Computed values

compound & space group & case & functional & remark & formation energy [eV per atom] \\
\hline
Rb$_{2}$LiMnH$_{6}$ & P$\bar{3}$m1 & - & MACE-MPA-0 (machine-learned potential) & - & -0.27 \\
Sc$_{2}$Fe$_{2}$CSn$_{2}$ & C2/m & - & PET-OMat-S (machine-learned potential) & - & -0.36 \\
La$_{2}$Ti$_{2}$SiO$_{9}$ & C2/m & - & PBEsol & - & -3.31 \\
Sc$_{6}$PtCu$_{5}$ & Cmmm & - & PBEsol & - & -0.45 \\
HfZr$_{2}$NbN$_{4}$ & R$\bar{3}$m & - & HSE06 & doubtful: it includes the strain energy of another functional's geometry & -1.63 \\
Sc$_{2}$V$_{3}$O$_{8}$ & C2/m & - & HSE06 & doubtful: it includes the strain energy of another functional's geometry & -3.11 \\
Pt$_{4}$Pd$_{5}$Zn & Pmmm & - & PET-MAD-S 1.6 (machine-learned potential) & - & -0.16 \\
SnGeTe$_{2}$S$_{2}$ & C2 & - & LDA & - & -0.17 \\
Sr$_{4}$BiSbO & Cmcm & - & MACE-MPA-0 (machine-learned potential) & - & -1.57 \\
Cu$_{4}$Sb$_{4}$SeS$_{3}$Te$_{4}$ & Pm & - & MACE-MPA-0+D3(BJ) (machine-learned potential) & - & -0.11 \\
ZrNbFe2P2 & Pmn21 & - & r2SCAN & - & -0.87 \\
Hg$_{3}$Se$_{2}$Te & P31m & - & PBEsol & - & -0.17 \\
Ti$_{3}$Pt$_{4}$Si$_{4}$ & Immm & - & r2SCAN & - & -0.90 \\
Zr$_{2}$CoNi & P2$_{1}$/m & - & PBEsol & - & -0.43 \\
BaPtGaPbGe & Aem2 & - & LAK & doubtful: it includes the strain energy of another functional's geometry & -0.57 \\
Zr$_{4}$TiZn & P4/mmm & - & GAM & doubtful: it includes the strain energy of another functional's geometry & -0.02 \\
CoPdSi & P4/nmm & - & PET-OMat-S (machine-learned potential) & - & -0.55 \\
AgCdGaTe$_{3}$ & Cm & - & WC & doubtful: it includes the strain energy of another functional's geometry & -0.20 \\
W$_{2}$Mo$_{3}$S$_{6}$Se$_{4}$ & Cm & 2D sheet, 1-layer slab & r2SCAN+D3(BJ) & - & -0.82 \\
Cs2AgCoI6 & P-3m1 & - & LDA & doubtful: it includes the strain energy of another functional's geometry & -0.95 \\
HfSnS$_{4}$ & C2/c & 2D sheet, 1-layer slab & rVV10 & - & -0.96 \\
AuAgCu2 & Pmmm & - & HSE06 & doubtful: it includes the strain energy of another functional's geometry & -0.01 \\
Sc$_{4}$ZnN$_{3}$ & P6$_{3}$/mmc & - & MACE-MPA-0 (machine-learned potential) & - & -1.52 \\
Hg$_{2}$SnGeAs$_{3}$P & P1 & - & PBEsol & - & 0.02 \\
Y$_{2}$Se$_{3}$ & R$\bar{3}$c & - & PET-OMat-S (machine-learned potential) & - & -1.88 \\
NbW$_{3}$Co$_{4}$Ge$_{4}$ & Pm & - & rMS-RPBEl & doubtful: it includes the strain energy of another functional's geometry & -0.16 \\
CsAgPbF$_{6}$ & P312 & - & r2SCAN & - & -2.16 \\
BaSr$_{3}$Mg$_{4}$Ag$_{4}$ & Amm2 & - & PBEsol & - & -0.21 \\
MgTiNi$_{2}$Bi$_{2}$ & I$\bar{4}$2d & - & PET-OMat-S (machine-learned potential) & - & -0.25 \\
Cd$_{3}$O$_{2}$Cl$_{2}$ & P2$_{1}$/c & - & r2SCAN & - & -1.30 \\
Ti$_{5}$SeS$_{3}$ & Cm & - & PBEsol & - & -1.34 \\
VMo$_{4}$ & C2/m & - & MS-PBEl & doubtful: it includes the strain energy of another functional's geometry & -0.09 \\